Calculated properties

Task: estimate the RPBE + harmonic transition-state theory on rescaled r2SCAN geometries and vibrations result for F migration by the interstitial mechanism in Ni3Si (Pm-3m) (under 1 bar of F2, as if the solution stayed dilute and no compound formed) (remark: not checked against measurements).
Answer: log₁₀ of the permeability Φ (atoms m⁻¹ s⁻¹) at 100 °C -18.0, log₁₀ of the permeability Φ (atoms m⁻¹ s⁻¹) at 400 °C -1.7 and log₁₀ of the permeability Φ (atoms m⁻¹ s⁻¹) at 800 °C 6.0

Task: estimate the DFT-r2SCAN result for a Zn atom (bonded to 3 O; to 4 O without the defect; 1.62 Å from the defect) at an O vacancy (charge 0; the missing O was bonded to 1 Ga and 3 Zn; nearest metals Ga at 1.6 Å, Zn at 1.6 Å, Zn at 1.9 Å, Zn at 2.5 Å and Zn at 3.3 Å) in amorphous In-Ga-Zn-O (In:Ga:Zn = 1:3:6) (remark: not checked against measurements; a learned potential made the glass; with the core hole its sign may differ).
Answer: Zn 1s binding energy shift in the initial-state approximation, relative to the Zn mean in the pristine film 1.02 eV and Zn 1s binding energy shift in the initial-state approximation, relative to the same atom without the defect 0.77 eV

Q: What does rev-vdW-DF2 give for decomposition of adsorbed RhCl(CO)₂ to adsorbed RhCl(CO) and adsorbed CO on Rh(111) with 3.0 preadsorbed Cl atoms per nm² (1.01 nm² cell) (remark: this method missed its lab check on clean surfaces' barriers)?
A: The forward barrier Ea,fwd, referenced to the adsorbed reactant is 0.12 eV, the reverse Ea relative to isolated adsorbed products is 0.62 eV, the Ea,app (from the gas-phase reactant) is -3.33 eV and the transition-state energy relative to that on the clean surface, both referenced to the gas phase is -0.04 eV.

Q: What does PBE0-D3(BJ) give for gaseous RuOF2 (remark: a ground state's spin is unsure)?
A: The permanent electric dipole moment is 1.72 D, the E(HOMO) is -8.42 eV, the theoretical HOMO–LUMO energy gap is 4.01 eV, the ZPE is 17.5 kJ mol⁻¹ and the standard-state entropy at 298 K is 305 J/(mol K).

Q: What does DFT-PBEsol give for the band of the umbrella of CH3 bonded to Si (one mode per cell) at the reacting site after the step SiH3CH3(g) → SiH2CH3* + H* (at the two atoms of one dimer (bare Ge and bare Ge)) on Si(001)-(2×1) slab with the remaining surface sites passivated by hydrogen (2.4 nm² cell) (remark: not checked against measurements; the product may have lower forms)?
A: The infrared intensity I⊥ (per cell, field perpendicular to the surface plane) is 0.1 km/mol.

Q: What does DFT-HSE06 give for Pd on C's site in C (Fd-3m) (with the pure elements as reservoirs) (remark: a hybrid suits this metal reservoir poorly; not checked against measurements)?
A: The E_form at the VBM (q = -2) is 20.58 eV.

Q: What does transition-state theory on r2SCAN-D4//PBE0-D3(BJ) give for the gas-phase reaction AsEt3 + NH3 → AsEt2(NH2) + C2H6 (remark: not checked against measurements; the barrier from the reactants' complex may be much higher)?
A: The log10(k_obs/s⁻¹) under pseudo-first-order conditions, 100 Pa co-reactant, 200 °C is -24.5, the log10(k_obs/s⁻¹) under pseudo-first-order conditions, 100 Pa co-reactant, 300 °C is -19.8 and the log10(k_obs/s⁻¹) under pseudo-first-order conditions, 100 Pa co-reactant, 400 °C is -16.4.

Task: estimate the r2SCAN ΔSCF on HSE06 geometries result for a Ge atom (bonded to 4 Si at 2.41 to 2.66 Å; 2.4 Å from the defect's centre; 2.3 Å into the Si0.75Ge0.25 from the interface) at a Ge vacancy (charge 0; 0.5 Å into the Si0.75Ge0.25 from the interface) in a stack of SiO₂-capped Si₀.₇₅Ge₀.₂₅(001) pseudomorphically strained to silicon (remark: atoms' shifts narrowly missed their lab check; one small model of the interface; the alloy is an ordered stand-in; atoms move off their sites).
Answer: shift in the germanium 2p core-electron binding energy from its mean inside the pristine Si₀.₇₅Ge₀.₂₅ 0.00 eV